According to HISS, near-interfacial O_i defect in an a-HfO2/a-In2O3 stack (3.0 Å into the amorphous HfO2 from interface 2, bonded to 3 Hf + 1 O at charge 0, bonded to 3 Hf at charge -2) (remark: one site in one model; the same calculation in HSE06 missed its lab check) has a (0/-2) charge transition level above the VBM of amorphous In2O3 of 2.22 eV.